DFT results

Tl4Sc3NpTe8 (space group R-3m) | r2SCAN+rVV10 | abs(m_spin) on Np (SOC) 3.64 Bohr magnetons
Hf4C2As (space group Cmcm) | r2SCAN meta-GGA | average imaginary part of the interband relative permittivity (800–2500 nm) 31